[revTPSS] Co2TiSnO6 (space group R3): magnetic moment per atom = 0.6 Bohr magnetons per atom
[HSEsol] RuLiRbF₆ (space group P312), (112̄0) surface, 7.9 Å film: magnetic moment per atom = 0.4 Bohr magnetons per atom
[DFT (LDA)] Ni4Cu (space group I4/mmm): magnetic moment per atom = 0.4 Bohr magnetons per atom
[DFT-PBEsol] monoclinic ferric arsenate (space group P2₁/c) (remark: not the ground state): magnetic moment per atom = 0.8 Bohr magnetons per atom
[DFT-HSE06] Al₂Zn₂Gd (space group Fmmm): magnetic moment per atom = 1.4 Bohr magnetons per atom
[DFT-HSE06] Cu₂Ni₂Co (space group P3̄m1) (remark: doubtful: the cells may be in different spin or electronic states, so their differences needn't come from the stated change): magnetic moment per atom = 0.7 Bohr magnetons per atom
[DFT-r2SCAN] U2Ni2In (space group P4/mbm), (100) surface, 3.7 Å film: magnetic moment per atom = 1.2 Bohr magnetons per atom
[DFT-HSE06] RhCo3Ni2Al6 (space group C2/m): magnetic moment per atom = 0.3 Bohr magnetons per atom
[HSE06+D3(BJ)] Zr2VSe6 (space group C2/m) (remark: doubtful: the cells may be in different spin or electronic states, so their differences needn't come from the stated change): magnetic moment per atom = 0.1 Bohr magnetons per atom
[DFT-PBEsol] Mn₃SiC (space group I4/mcm) (remark: doubtful): magnetic moment per atom = 0.2 Bohr magnetons per atom
[DFT (LDA)] MnTlLi₂Br₆ (space group P1̄), (100) surface, 20.8 Å film: magnetic moment per atom = 0.4 Bohr magnetons per atom
[WC] Ga₄ZnMnO₈ (space group F4̄3m): magnetic moment per atom = 0.4 Bohr magnetons per atom